Simulation summary

K$_{2}$Mg$_{2}$SbAs [Imma] was studied in hybrid DFT (HSE06) (remark: doubtful: it includes the strain energy of another functional's geometry), where its energy of mixing from KMgAs and KMgSb in the P4/nmm structure equals 8.024 meV/atom.